Formula  Space group  Method  Remark  Result
SnPb3Te4  Pm-3m  PBE+rVV10L  -  volume 34.0 Å³ per atom
ordered In0.25Ga0.5Al0.25Te  P3m1  PBE+D3(BJ)  doubtful: the gap is so narrow that the bands may be inverted  hole mass (harmonic mean over directions) 0.191 m_e